Simulation summary

## gas-phase reaction MoO2(acac)2 + C6H5OH → MoO(OC6H5)(acac)2(OH), second reactant: a molecular model of a phenolic hydroxyl; surface modeled: an oxidised carbon mask, or a resist; acac: acetylacetonate
ωB97M-V//ωB97X-D3(BJ) (ωB97X-V for some structures) results
remark: not checked against measurements
reaction enthalpy ΔHr (298 K): 22.4 kJ mol⁻¹
ΔGr at 1 bar and 100 °C: 94.5 kJ mol⁻¹
ΔGr at 1 bar and 200 °C: 114.5 kJ mol⁻¹
ΔGr at 1 bar and 300 °C: 134.3 kJ mol⁻¹
ΔGr at 1 bar and 400 °C: 154.0 kJ mol⁻¹

## gas-phase formation of SiHBr3 and SiHBrCl2 from SiBr4 and SiH2Cl2 via ligand exchange
PW6B95-D3(BJ)//ωB97X-D3(BJ) results
remark: not checked against measurements
reaction enthalpy ΔHr (298 K): -7.2 kJ mol⁻¹

## the gas-phase ligand exchange NbF5 + SiCl(CH3)3 → NbClF4 + SiF(CH3)3
r2SCAN-D4//ωB97X-D3(BJ) results
remark: not checked against measurements
reaction enthalpy ΔHr (298 K): -12.2 kJ mol⁻¹

## gas-phase formation of InH3 and BH2F from InH2F and BH3 via ligand exchange
ωB97M-V//ωB97X-D3(BJ) results
remark: not checked against measurements
reaction enthalpy ΔHr (298 K): -73.8 kJ mol⁻¹
ΔGr at 1 bar and 100 °C: -73.1 kJ mol⁻¹
ΔGr at 1 bar and 200 °C: -72.8 kJ mol⁻¹
ΔGr at 1 bar and 300 °C: -72.4 kJ mol⁻¹
ΔGr at 1 bar and 400 °C: -71.9 kJ mol⁻¹

## gas-phase oxidative addition Ru(Me-amd)2(CO) + CH4 → RuH(Me-amd)2(CH3)(CO), Me-amd: N,N'-dimethylacetamidinate
PW6B95-D3(BJ)//ωB97X-D3(BJ) results
remark: the same calculation in ωB97M-V missed its lab check on transition metals' reaction enthalpies; a species has a lower, rearranged form; the path may end in a higher isomer of the product
reaction enthalpy ΔHr (298 K): 90.6 kJ mol⁻¹

## PtF6 + (CH3)2NNH2 → Pt(CH3N(CH3)NH)F5 + HF (protonolysis, gas phase)
ωB97M-V//ωB97X-D3(BJ) results
remark: this method missed its lab check on transition metals' reaction enthalpies; strong spin-orbit coupling is left out
reaction enthalpy ΔHr (298 K): -453.8 kJ mol⁻¹
ΔGr at 1 bar and 100 °C: -449.3 kJ mol⁻¹
ΔGr at 1 bar and 200 °C: -447.6 kJ mol⁻¹
ΔGr at 1 bar and 300 °C: -445.9 kJ mol⁻¹
ΔGr at 1 bar and 400 °C: -444.3 kJ mol⁻¹

## the gas-phase ligand exchange RuF5 + SiH3N(CH3)2 → Ru(N(CH3)2)F4 + SiH3F
PW6B95-D3(BJ)//ωB97X-D3(BJ) results
remark: not checked against measurements
reaction enthalpy ΔHr (298 K): -236.1 kJ mol⁻¹

## gas-phase abstraction Ir(acac)(cod) + CH3 → Ir(cyclo[CH2CH2CHCHCH2CHCHCH])(acac) + CH4, acac: acetylacetonate, cod: 1,5-cyclooctadiene
r2SCAN-D4//ωB97X-D3(BJ) results
remark: the same calculation in ωB97M-V missed its lab check on transition metals' reaction enthalpies
reaction enthalpy ΔHr (298 K): -60.6 kJ mol⁻¹

## gas-phase oxidative addition Ir[MeNC(Me)NMe](CO)2 + SiH2Cl2 → Ir[MeNC(Me)NMe](SiH2Cl)Cl(CO)2, Me-amd: N,N'-dimethylacetamidinate
PBE0-D3(BJ)//ωB97X-D3(BJ) results
remark: the same calculation in ωB97M-V missed its lab check on transition metals' reaction enthalpies; the path may end in a higher isomer of the product
reaction enthalpy ΔHr (298 K): -44.3 kJ mol⁻¹

## gas-phase abstraction Nb((CH3)3CN)(N(CH3)2)3 + OH → Nb((CH3)3CN)(CH3NCH2)(N(CH3)2)2 + H2O
ωB97M-V//ωB97X-D3(BJ) results
remark: this method missed its lab check on transition metals' reaction enthalpies
reaction enthalpy ΔHr (298 K): -120.2 kJ mol⁻¹
ΔGr at 1 bar and 100 °C: -131.4 kJ mol⁻¹
ΔGr at 1 bar and 200 °C: -134.2 kJ mol⁻¹
ΔGr at 1 bar and 300 °C: -137.0 kJ mol⁻¹
ΔGr at 1 bar and 400 °C: -139.8 kJ mol⁻¹

## the gas-phase oxygen transfer TaHCp2 + N2O → TaH(O)Cp2 + N2
PW6B95-D3(BJ)//ωB97X-D3(BJ) results
remark: the same calculation in ωB97M-V missed its lab check on transition metals' reaction enthalpies; strong spin-orbit coupling is left out
reaction enthalpy ΔHr (298 K): -454.6 kJ mol⁻¹

## gas-phase proton-transfer reaction ZrCl2I2 + HI → ZrClI3 + HCl
r2SCAN-D4//ωB97X-D3(BJ) results
remark: the same calculation in ωB97M-V missed its lab check on transition metals' reaction enthalpies
reaction enthalpy ΔHr (298 K): 14.7 kJ mol⁻¹

## gas-phase proton-transfer reaction SiCl3F + HF → SiCl2F2 + HCl
PBE0-D3(BJ)//ωB97X-D3(BJ) results
reaction enthalpy ΔHr (298 K): -47.3 kJ mol⁻¹

## gas-phase abstraction from Hf(CH3O)4 by NH2 to form Hf(CH3O)3(HCHO) and NH3
r2SCAN-D4//ωB97X-D3(BJ) results
remark: the same calculation in ωB97M-V missed its lab check on transition metals' reaction enthalpies
reaction enthalpy ΔHr (298 K): -57.2 kJ mol⁻¹

## gas-phase proton-transfer reaction SnCl4 + CH3SH → Sn(CH3S)Cl3 + HCl
CCSD(T)//ωB97X-D3(BJ) results
reaction enthalpy ΔHr (298 K): 8.9 kJ mol⁻¹

## gas-phase proton-transfer reaction AlH2Cl + H2 → AlH3 + HCl
PW6B95-D3(BJ)//ωB97X-D3(BJ) results
reaction enthalpy ΔHr (298 K): 153.4 kJ mol⁻¹